Zn$_{4}$Pd$_{3}$Ag [R$\bar{3}$m] | PET-OMat-S (machine-learned potential) | mean atomic volume 15.3 Å³/atom